Calculated properties

WC predicts that a freestanding sheet of SnSe (tin selenide) has a computed band gap of 0.73 eV.

HSE06 predicts that GeY3SbS7 [P3m1] has a computed smallest direct gap of 1.751 eV.

PBE gives TiCoPtAl [Pmmm, No. 47] ((001) in-plane biaxial strain of -2.4%) a density of states within about 0.2 eV of the Fermi level of 0.776 states/eV per atom, a mean Fermi velocity of 3.109 10⁵ m/s, a spin polarisation near the Fermi level of 19.64 %, a largest spin moment on one atom of 0.826 μB, an energy relative to the unstrained cell of 16.56 meV/atom and a mean in-plane stress, positive in tension of -7.554 GPa.

LDA predicts that Co3PdSi4 [R3, No. 146] has a density of states within about 0.2 eV of the Fermi level of 0.421 states/eV per atom.

PET-OMAD-S+D3(BJ) (machine-learned potential) predicts that YSc3InN5 [Cm, No. 8] (biaxially strained by +2% in the (010) plane, cell otherwise fixed) has an energy relative to the unstrained cell of 12.95 meV/atom and a mean in-plane stress, positive in tension of 8.521 GPa.

optB88-vdW gives YScGaN3 [P3m1, No. 156] a formation energy of -1.37 eV per atom.

MACE-MPA-0 (machine-learned potential) gives SnGe3Si2N8 [Pm, No. 6] (+4.5% shear deformation between [001] and [010]) an energy relative to the unstrained cell of 4.106 meV/atom and a shear stress of 2.292 GPa.

PET-OMAD-S (machine-learned potential) predicts that GaAl4Sb5 [Imm2, No. 44] ((010) in-plane biaxial strain of -0.75%) has a volume of 28.7 Å³ per atom.

MACE-MPA-0 (machine-learned potential) predicts that Ti3AuC [Pm-3m, No. 221] has a lowest optical phonon at the zone centre (negative if imaginary) of 84.03 cm⁻¹.

PBE+D3(BJ) predicts that MoSbBr [P-6m2] has a volume of 21.6 Å³ per atom.

r2SCAN predicts that Ta2Nb3N5 [P-6m2, No. 187] ((0001) in-plane biaxial strain of -2.25%) (remark: without LO-TO splitting) has a highest zone-center phonon frequency of 660 cm⁻¹.

PBE predicts that Ti6TaVC4 [Cm, No. 8] (at p = 3 GPa) has a lattice constant a of 10.43 Å, a lattice constant b of 6.005 Å, a lattice constant c of 6.017 Å, a density of 6.101 g/cm³, a mean distance to the nearest neighbour of 2.071 Å and a shortest distance from Ti to its first shell of neighbours of 2.077 Å.

MACE-MPA-0+D3(BJ) (machine-learned potential) predicts that a freestanding sheet of BiSbSe3 has a lowest optical phonon at the zone centre (negative if imaginary) of 47.76 cm⁻¹.

PBEsol predicts that Fe (iron) [Fm-3m, No. 225] has a density of states at the Fermi level of 1.664 states/eV per atom, a mean Fermi velocity of 3.717 10⁵ m/s, a spin polarisation near the Fermi level of -11.01 %, a shear modulus (Hill average) of 188.6 GPa, a Young's modulus (Hill average) of 467.1 GPa and an elastic constant C11 of 451.8 GPa. When Fe (Im-3m) is measured, the shear modulus is 81.6 GPa (293 K, soft). When Fe (bcc, Im-3m) is measured, the Young's modulus is 200 GPa (298 K).

PBE0 predicts that HfTi2VO8 [Cm, No. 8] has a net magnetic moment of 0.08 μB per atom.

PBE gives Fe6PtGe [P4/mmm, No. 123] ([001] axis strained uniaxially by -2.4%) a lattice constant a of 3.805 Å, a lattice constant c of 6.866 Å, a density of 10.07 g/cm³, a mean distance to the nearest neighbour of 2.543 Å, a shortest distance from Fe to its first shell of neighbours of 2.524 Å and a longest distance from Fe to its first shell of neighbours of 2.691 Å.

revTPSS gives L11 CuNi [R-3m] a volume of 10.7 Å³ per atom.

WC predicts that MnPd3 [Pm-3m] (on the lattice of MnNi3) has a density of states within about 0.2 eV of the Fermi level of 0.922 states/eV per atom, a spin polarisation near the Fermi level of 49.59 % and a largest spin moment on one atom of 3.019 μB. When unstrained MnPd3 (tetragonal, I4/mmm) is measured, the ordered moment is 4.1 μB (for Mn, 77 K).

LDA gives MoC (molybdenum monocarbide) [F-43m, No. 216] a density of states within about 0.2 eV of the Fermi level of 0.585 states/eV per atom and a mean Fermi velocity of 3.873 10⁵ m/s.

vdW-DF-cx predicts that RuNiSi4 [R-3m, No. 166] has a density of states within about 0.2 eV of the Fermi level of 0.351 states/eV per atom.

PBE+D3(BJ) predicts that Al4Se3S [P3m1, No. 156] (biaxially strained by +3% in the (0001) plane, cell otherwise fixed) has a computed band gap of 1.16 eV.

GFN1-xTB (tight binding) predicts that In4GaP4As [Imm2, No. 44] has a bulk modulus of 67 GPa.

MACE-MPA-0 (machine-learned potential) gives MoHfO4 [Cmmm, No. 65] (at p = 8 GPa) a volume of 12.1 Å³ per atom.

PBE predicts that L10 NiPd (+2.4% shear deformation between [100] and [001]) has a mean distance to the nearest neighbour of 2.609 Å, a shortest distance from Pd to its first shell of neighbours of 2.609 Å and a longest distance from Pd to its first shell of neighbours of 2.709 Å.